Q: What does LAK give for intermetallic CrAl2 (Pnma) (spins ferromagnetic) (remark: doubtful: it includes the strain energy of another functional's geometry)?
A: The ΔEf is -0.07 eV atom⁻¹.

Q: What does rMS-RPBEl give for intermetallic Fe3Al5 (P4/mmm)?
A: The ΔEf is -0.33 eV atom⁻¹.